Calculations on NbHfZnC (P2/m) (on the lattice of MgHfNbC) with MACE-MPA-0 (machine-learned potential) yield a modulus of rigidity (Hill average) of 50.20 GPa, a Young's modulus (Voigt–Reuss–Hill average) of 124.6 GPa, a Poisson's ratio (Voigt–Reuss–Hill average) of 0.241, a polycrystalline longitudinal elastic wave velocity v_l of 4.182 km/s, a polycrystalline shear wave velocity of 2.443 km/s and a Debye temperature Θ_D from the average sound velocity of 312.4 K.
Calculations on CdNb2Ti (P4_2/mmc) with PET-OMat-S (machine-learned potential) yield a modulus of rigidity (Hill average) of 17.45 GPa, a Young's modulus (Voigt–Reuss–Hill average) of 50.02 GPa, a C11 of 187.7 GPa, a C12 of 98.62 GPa, a C13 of 93.81 GPa and a C33 of 180.9 GPa.
Calculations on Hg4MgSe2Te3 (I-4m2) with SG4 (remark: doubtful: differences from other cells or methods may come from unequal k-meshes, smearings or other settings) yield a modulus of rigidity (Hill average) of 12.27 GPa, a Young's modulus (Voigt–Reuss–Hill average) of 33.63 GPa and a C44 of 16.19 GPa.
With SevenNet-0 (machine-learned potential), we obtain for Al4CuCo2 (R-3m) a modulus of rigidity (Hill average) of 39.35 GPa, a Young's modulus (Voigt–Reuss–Hill average) of 107.5 GPa, a C11 of 203.8 GPa, a C12 of 118.8 GPa, a C13 of 99.72 GPa and a C33 of 167.6 GPa.
With PET-OMAD-S (machine-learned potential), we obtain for AuPd3Lu (P-1) a modulus of rigidity (Hill average) of 47.53 GPa, a Young's modulus (Voigt–Reuss–Hill average) of 128.4 GPa, a maximum zone-centre vibrational frequency of the computational cell of 164.4 cm^-1, an energy per atom referenced to the Cm atomic arrangement of 11.60 meV atom⁻¹, a Poisson's ratio (Voigt–Reuss–Hill average) of 0.351 and a polycrystalline longitudinal elastic wave velocity v_l of 3.876 km/s.
With PET-OMat-S (machine-learned potential), we obtain for GaInPt4Hf4Sb2 (I-4) a modulus of rigidity (Hill average) of 61.22 GPa, a Young's modulus (Voigt–Reuss–Hill average) of 160.0 GPa, a C11 of 208.2 GPa, a C12 of 105.0 GPa, a C13 of 103.2 GPa and a C33 of 202.3 GPa.
With PET-OMat-S (machine-learned potential), we obtain for Tl2ScInSe4 (P2/m) a modulus of rigidity (Hill average) of 20.51 GPa, a Young's modulus (Voigt–Reuss–Hill average) of 52.74 GPa, a Poisson's ratio (Voigt–Reuss–Hill average) of 0.286, a polycrystalline longitudinal elastic wave velocity v_l of 3.202 km/s, a polycrystalline shear wave velocity of 1.753 km/s and a Debye temperature Θ_D from the average sound velocity of 192.8 K.
With PET-OMAD-S (machine-learned potential), we obtain for In2AlN2As (P3m1) a modulus of rigidity (Hill average) of 24.52 GPa, a Young's modulus (Voigt–Reuss–Hill average) of 67.98 GPa, a C11 of 126.5 GPa, a C12 of 85.11 GPa, a C13 of 73.03 GPa and a C33 of 185.7 GPa.
Calculations on Lu3O4Br (P4/mmm) with DFT-r2SCAN (remark: doubtful: the cell is unstable against strain in DFT) yield a modulus of rigidity (Hill average) of 26.76 GPa, a Young's modulus (Voigt–Reuss–Hill average) of 70.88 GPa, a C11 of 198.9 GPa, a C12 of 69.83 GPa, a C13 of 14.11 GPa and a C33 of 85.57 GPa.
Calculations on cubic antiperovskite SnSr3O with vdW-DF2 yield a modulus of rigidity (Hill average) of 33.02 GPa, a Young's modulus (Voigt–Reuss–Hill average) of 78.76 GPa, a C11 of 82.39 GPa, a C12 of 22.88 GPa, a C44 of 35.39 GPa and a Poisson's ratio (Voigt–Reuss–Hill average) of 0.193.
Calculations on Ga8P4As3Sb (P3m1) with GFN1-xTB (tight binding) yield a modulus of rigidity (Hill average) of 26.63 GPa, a Young's modulus (Voigt–Reuss–Hill average) of 69.99 GPa, a C11 of 97.46 GPa, a C12 of 56.36 GPa, a C13 of 31.23 GPa and a C33 of 132.7 GPa.
With rev-vdW-DF2, we obtain for SnHfZrS6 (P3m1) a modulus of rigidity (Hill average) of 24.71 GPa, a Young's modulus (Voigt–Reuss–Hill average) of 60.56 GPa, a C11 of 134.3 GPa, a C12 of 28.75 GPa and a C13 of 9.79 GPa.
Calculations on Ga3FeLa (I4mm) with PET-OMat-S (machine-learned potential) (remark: doubtful: it relaxed to a cell whose proportions differ from the given one's by over 8%) yield a modulus of rigidity (Hill average) of 23.55 GPa, a Young's modulus (Voigt–Reuss–Hill average) of 63.19 GPa, a C11 of 110.7 GPa, a C12 of 20.29 GPa, a C13 of 63.91 GPa and a C33 of 92.47 GPa.
Calculations on W2La8Te4SeS (C2/m) with PET-OMat-S (machine-learned potential) yield a modulus of rigidity (Hill average) of 26.43 GPa, a Young's modulus (Voigt–Reuss–Hill average) of 67.80 GPa, a Poisson's ratio (Voigt–Reuss–Hill average) of 0.283, a polycrystalline longitudinal elastic wave velocity v_l of 3.565 km/s, a polycrystalline shear wave velocity of 1.962 km/s and a Debye temperature Θ_D from the average sound velocity of 205.6 K.
With PET-OMat-S (machine-learned potential), we obtain for Lu2TeS (R-3m) a modulus of rigidity (Hill average) of 35.71 GPa, a Young's modulus (Voigt–Reuss–Hill average) of 93.18 GPa, a C11 of 120.3 GPa, a C12 of 48.55 GPa, a C13 of 62.77 GPa and a C33 of 129.3 GPa.
Calculations on OsNaCsO4 (I-4) with DFT-PBEsol yield a modulus of rigidity (Hill average) of 5.38 GPa, a Young's modulus (Voigt–Reuss–Hill average) of 14.54 GPa, a C11 of 29.02 GPa, a C12 of 8.36 GPa, a C13 of 12.15 GPa and a C33 of 24.32 GPa.